Calculated properties

r²SCAN gives missing O atom with 2 H atoms added, near the boundary of monoclinic HfO2(001) on amorphous SiO2 (at a depth of 0.5 Å in monoclinic HfO2 from interface 2) (remark: one site in one model; a metastable level in HSE06; a nearby site is lower; a lower state of another sort isn't counted; the same calculation in HSE06 missed its lab check) a transition level above valence band of monoclinic HfO2 (+2/+1) of 3.30 eV.